Computed values

## AlCu [C2/m], complex of H at an interstitial site and a Cu-site vacancy, Cu(4i) vacancy, first neighbor Al at 2.49 Å, β = 125°
RPBE results
remark: not checked against measurements
formation energy relative to that of H's most stable site (extreme Cu-rich limit, where a native defect costs no energy): 0.19 eV
formation energy relative to that of H's most stable site (extreme Al-rich limit, where a native defect costs no energy): 0.00 eV
formation energy relative to that of H's most stable site (chemical potentials midway between their two extremes): 0.00 eV